{"compound": "W2MoSi6", "space_group": "C222", "system": "(001) surface, 6.6 Å film", "method": "DFT-LDA", "work function φ [eV]": 4.56}
{"compound": "B20 nickel monosilicide", "space_group": "P2₁3", "system": "(001) slab, 11.2 Å film", "method": "r²SCAN+rVV10", "work function φ [eV]": 4.83, "measured": "NiSi (Pnma): work function = 4.82 eV"}